Simulation summary

* AlInSc3N5 (space group R3m): PET-MAD-S 1.6 (machine-learned potential) (remark: without LO-TO splitting) highest zone-center phonon frequency 726 cm-1
* NbLa4Se2S (space group Fmmm): SevenNet-l3i5 (machine-learned potential) lowest optical phonon at the zone centre (negative if imaginary) -68.23 cm⁻¹
* SnIrSe4 (space group P2/m): RPA@r2SCAN formation energy -0.4 eV/atom
* Ni5Ru4 (space group I4/m), using the Fe4Ni5 cell parameters: DFT (PBEsol) density of states within about 0.2 eV of the Fermi level 1.561 states/eV per atom
* AlFeRuCu (space group F-43m): RPA@PBEsol (remark: doubtful: it includes the strain energy of another functional's geometry) formation energy -0.1 eV/atom
* Cd4S3Te (space group Pm): r2SCAN meta-GGA calculated smallest direct gap 0.808 eV
* C6H18Cr2N12 (space group R-3), under uniaxial strain of -1.6% in the [1-100] direction: r2SCAN meta-GGA calculated band gap 2.9 eV
* Ga2TeSe (space group P-3m1), pressure: 2 GPa: HSE06+D3 volume 26 Å³/atom
* SnAu4GeSb2 (space group Imma), Imma configuration, 46% heteroatomic pairs: DFT (PBEsol) density of states within about 0.4 eV of the Fermi level 0.410 states/eV per atom, energy relative to the P2/m order 1.314 meV/atom
* Ge3Si4C3 (space group R3m), pressure: 3 GPa: r2SCAN meta-GGA lattice constant a 3.399 Å, lattice constant c 43.82 Å, density 4.161 g/cm³, mean distance to the nearest neighbour 1.979 Å, shortest distance from Ge to its first shell of neighbours 2.068 Å, longest distance from Ge to its first shell of neighbours 2.396 Å
* MnTlAgTe2 (space group F222): DFT (PBEsol) hole mass (harmonic mean over directions) 0.404 m_e, largest spin moment on one atom 3.907 μB
* ZnCu2Au6 (space group Fmmm): HSE12s (remark: doubtful: it relaxed to a cell whose proportions differ from the given one's by over 8%) volume 16 Å³/atom